compound; case; method; remark; Et − Ev (0/-1), a-In2O3 [eV]
H interstitial near the amorphous HfO2/amorphous In2O3 interface; 0.5 Å into the amorphous HfO2 from interface 2, bonded to 1 O at charge +1, bonded to 2 In at charge -1; TASK; "one site in one model; a metastable level in HSE06; its depth differs with its charge; the same calculation in HSE06 missed its lab check"; 0.79